DFT results

ordered Cd₀.₅Hg₀.₅S (Cmmm) by DFT (LDA) (remark: doubtful: it includes the strain energy of another functional's geometry) → energy of mixing from HgS and CdS in the P42/mnm structure 5.556 meV/atom